compound & functional & remark & result \\
\hline
one ruthenium atom on an unsupported 1T-phase HfS$_{2}$ monolayer with one sulfur vacancy on the upper side & HSE06+rVV10 on r2SCAN+rVV10 geometries & the same calculation in r2SCAN+rVV10 missed its lab check; may not be converged & binding energy at the most stable site, relative to the free atom (positive = bound) 5.29 eV; E$_{TS}$ (through-sheet penetration, free atom = 0) -3.14 eV; energy relative to an adatom on the pristine sheet at its deepest site -1.02 eV; E$_{TS}$ for penetration vs. adatom on the pristine sheet 1.12 eV \\
single Cs atom on freestanding pristine monolayer 1T-ZrS$_{2}$ & r2SCAN+rVV10 & this method missed its lab check & binding energy at the most stable site, relative to the free atom (positive = bound) 3.21 eV; lowest-energy-site energy with respect to bulk cesium -2.43 eV \\